La2InGa3Al4 in Amm2, #38 by PBEsol → density of states within about 0.4 eV of the Fermi energy 0.458 states/eV per atom, frequency of the highest optical mode at Γ in the computed cell 293.4 1/cm, mixing energy relative to LaGa2Al2 and LaIn2Al2 in the I4/mmm structure 7.195 meV per atom
SrSnHgO2Cl2 in Cm by DD-r²SCANH → theoretical energy band gap 4.16 eV